DFT results

When Ga substituting for Si in atomic layer 2 of the interface between amorphous Ti₀.₅₀Si₀.₅₀ and Si (site 3, coordinated by 1 Ti and 4 Si, sample 7) is calculated with a tunnelling model on HSE06 with spin–orbit coupling, the log10(contact resistivity in ohm-cm²) is -8.89.
When Al substituting for Si in plane 4 (site 4, 4 Si neighbors) at the a-Ti₀.₅₀Si₀.₅₀/Si interface, sample 9 is calculated with a tunnelling model on HSE06 with spin–orbit coupling, the log10(contact resistivity in ohm-cm²) is -9.03.